Computed values

| Crystal | Symmetry | Method | Remark | Result |
|---|---|---|---|---|
| O14Ti11 | No. 12 | DFT (r2SCAN) | - | atomic volume 10 Å³ per atom |
| K3LiO7P2 | No. 20 | the Bethe-Salpeter equation for an X-ray absorption spectrum (on r2SCAN's bands) | at one of O's 4 sites | O K-edge XANES first-peak cross section (BSE) 3.67 Mb |
| Hf4N4Sc(310) slab | No. 87 | DFT (r2SCAN) | - | work function Φ 2.8 eV |
| thallous borohydride | No. 216 | r2SCAN0 | - | ΔH_f -0.1 eV per atom |